DFT results

According to HSE, S substituting for N (next to 4 Sc) in ScAlN2 [R3m] (1 in 16) has a theoretical largest eigenvalue gap in the neighborhood of the Fermi level of 2.017 eV, a theoretical E_LUMO − E_HOMO of 1.212 eV, a total spin magnetic moment of the cell of 1 Bohr magnetons and a largest atomic spin magnetic moment of 0.105 Bohr magnetons. At the r2SCAN0 level, BaCu2O2 [No. 141] shows a theoretical largest eigenvalue gap in the neighborhood of the Fermi level of 3.601 eV and a theoretical E_LUMO − E_HOMO of 3.601 eV.